DFT results

crystal; case; theory; remark; result
bare monoclinic HfO2(-111); "surface Hf atom (bonded to 6 O, and to C of the adsorbate; 1.1 Å below the adsorbate-free surface's top heavy atom) beside intact adsorbed CO, coverage 0.76 per nm²"; PBEsol ΔSCF on r²SCAN+rVV10 geometries; "its lab check passed, but had no case like this; less sure for a transition metal in a compound"; core-level Hf 4f7/2 binding-energy shift (relative to the substrate's own line) 0.24 eV
α-quartz SiO2; Ag on the Si site (Ag(Si)), net spin 1 μB at charge -2 and 0 μB at charge -3, in a metastable form at charge -2; r2SCAN meta-GGA; "an unsure charge correction; this method missed its lab check"; "transition level above valence band (-2/-3) 5.24 eV; transition level below conduction band (-2/-3) 1.37 eV"
hydroxylated α-Al2O3(0001) slab carrying 15.3 bridging OH groups per square nanometer of surface; "Al atom (in CH3AlClO3; bonded to C and Cl, and to 3 O of the surface) of the adsorbed product of the step O-AlMeCl* + O3 → O-AlCl(CH2-OOOH)* (earlier: AlMe2Cl monomer binds at O-H and loses Me as CH4), coverage 0.73 per nm²"; HSE06 ΔSCF on r²SCAN+rVV10 geometries; "not checked against measurements; the product may have lower forms"; core-level Al 2p3/2 binding-energy shift (relative to Al bonded to 2 C and Cl in gaseous AlMe2Cl) -2.46 eV
bare MgO(100); "N atom (bonded to 2 C and Zr, and to Mg of the surface; N-C 1.46 Å, N-Zr 2.17 Å, N-surface Mg 2.29 Å; one of 2 alike) of intact adsorbed Zr(NMe2)4, coverage 0.71 per nm²"; r²SCAN ΔSCF on r²SCAN+rVV10 geometries; not checked against measurements; "core-level N 1s binding-energy shift (relative to N bonded to 2 C and Zr in gaseous Zr(NMe2)4) -0.51 eV; initial-state part of the N 1s shift (relative to N bonded to 2 C and Zr in gaseous Zr(NMe2)4) 0.19 eV; final-state (screening) part of the N 1s shift (relative to N bonded to 2 C and Zr in gaseous Zr(NMe2)4) -0.70 eV"